With ωB97M-V//ωB97X-D3(BJ), we obtain for gaseous TiH3 (name: titanium trihydride) a Ti 3d share of the extra electron's orbital in the relaxed anion of 97 % and a root-mean-square radius of the extra electron's orbital in the relaxed anion of 1.1 Å.

With ωB97M-V//ωB97X-D3(BJ), we obtain for gaseous TiCpCl (name: chloro(cyclopentadienyl)titanium) (remark: a ground state's spin is unsure) a Ti 3d share of the extra electron's orbital in the relaxed anion of 89 %, a C 2p share of the extra electron's orbital in the relaxed anion of 10 % and a root-mean-square radius of the extra electron's orbital in the relaxed anion of 1.4 Å.